First-principles data

Within r²SCAN, Mn2Nb5 [I4/mmm] is found to have a density of 7.977 g/cm³, a mean distance to the nearest neighbour of 2.795 Å, a lattice constant a of 3.287 Å, a lattice constant c of 22.13 Å and a mean distance from the Mn site to its 8 nearest neighbours of 2.756 Å. Within r²SCAN, TiFeCo4 [F-43m] (remark: doubtful) is found to have a density of 7.848 g/cm³, a mean distance to the nearest neighbour of 2.464 Å, a lattice constant a of 6.598 Å and a mean distance from the Fe site to its 16 nearest neighbours of 2.766 Å. VFe3 [I4/mmm] was studied in r²SCAN (remark: doubtful), where its density equals 7.446 g/cm³, its mean distance to the nearest neighbour equals 2.441 Å, its lattice constant a equals 3.452 Å, its lattice constant c equals 8.177 Å and its mean distance from the Fe site to its 12 nearest neighbours equals 2.597 Å. NiCu3Al4 [Cmmm] was studied in r²SCAN, where its density equals 5.915 g/cm³, its mean distance to the nearest neighbour equals 2.515 Å, its lattice constant a equals 5.799 Å, its lattice constant b equals 11.66 Å, its lattice constant c equals 2.966 Å and its mean distance from the Ni site to its 8 nearest neighbours equals 2.496 Å. Within r²SCAN, CuTlSeS [P-4] is found to have a density of 6.572 g/cm³, a mean distance to the nearest neighbour of 2.407 Å, a lattice constant a of 5.757 Å, a lattice constant c of 11.56 Å and a mean distance from the Tl site to its 4 nearest neighbours of 2.660 Å. W3Ta7 [C2/m] was studied in r²SCAN, where its density equals 17.41 g/cm³, its mean distance to the nearest neighbour equals 2.799 Å, its lattice constant a equals 13.83 Å, its lattice constant b equals 4.617 Å, its lattice constant c equals 5.645 Å and its β of the conventional cell equals 105.8 °. K4NiO4 [C2/m] (ferromagnetic (010) planes stacked antiferromagnetically) was studied in r²SCAN, where its density equals 2.939 g/cm³ and its mean distance to the nearest neighbour equals 2.188 Å. NbCu3 [Fm-3m] was studied in r²SCAN, where its density equals 8.957 g/cm³, its mean distance to the nearest neighbour equals 2.575 Å, its lattice constant a equals 5.946 Å and its mean distance from the Nb site to its 8 nearest neighbours equals 2.575 Å. Within PBEsol, FeTiAs [P-62m] is found to have a density of 7.021 g/cm³, a mean distance to the nearest neighbour of 2.512 Å, a lattice constant a of 6.829 Å, a lattice constant c of 3.138 Å and a mean distance from the Ti site to its 12 nearest neighbours of 2.753 Å. Within r²SCAN, In5NSb4 [Cmmm] is found to have a density of 6.802 g/cm³, a mean distance to the nearest neighbour of 2.858 Å, a lattice constant a of 6.070 Å, a lattice constant b of 26.77 Å, a lattice constant c of 3.230 Å and a mean distance from the N site to its 4 nearest neighbours of 2.235 Å. Within r²SCAN, Co7Sn [Fm-3m] is found to have a density of 9.126 g/cm³, a mean distance to the nearest neighbour of 2.576 Å, a lattice constant a of 7.285 Å and a mean distance from the Co site to its 12 nearest neighbours of 2.576 Å. Within r²SCAN, ordered Hf0.2Ti0.8W [P4/mmm] is found to have a density of 13.08 g/cm³, a mean distance to the nearest neighbour of 2.751 Å, a lattice constant a of 3.219 Å, a lattice constant c of 15.80 Å and a mean distance from the Hf site to its 8 nearest neighbours of 2.890 Å. Mo3Rh4Ni [Cmm2] was studied in r²SCAN, where its density equals 11.17 g/cm³, its mean distance to the nearest neighbour equals 2.616 Å, its lattice constant a equals 5.426 Å, its lattice constant b equals 7.552 Å, its lattice constant c equals 5.501 Å and its mean distance from the Ni site to its 12 nearest neighbours equals 2.702 Å. Pd3TeSSe4 [P3m1] was studied in r2SCAN+D3(BJ), where its density equals 7.340 g/cm³, its mean distance to the nearest neighbour equals 2.527 Å, its lattice constant a equals 3.773 Å, its lattice constant c equals 14.58 Å and its mean distance from the Pd site to its 6 nearest neighbours equals 2.535 Å. ZnSn3O4 [I4mm] was studied in r2SCAN+D3(BJ), where its density equals 6.029 g/cm³, its mean distance to the nearest neighbour equals 2.075 Å, its lattice constant a equals 5.367 Å, its lattice constant c equals 9.285 Å and its mean distance from the Zn site to its 4 nearest neighbours equals 1.997 Å. Within r²SCAN, Sc4SiS4 [Cc] is found to have a density of 3.167 g/cm³, a mean distance to the nearest neighbour of 2.494 Å, a lattice constant a of 12.48 Å, a lattice constant b of 8.357 Å, a lattice constant c of 6.943 Å and a β of the conventional cell of 103.2 °.